Q: What does rev-vdW-DF2 give for 1,3-dimethylimidazol-2-ylidene adsorbed on bare θ-TaN(0001), ending in Ta (undissociated, 1.12 molecules/nm²) (remark: the surface is metastable, as it has a lower form)?
A: The shortest bond from adsorbate N to surface Ta is 2.10 Å.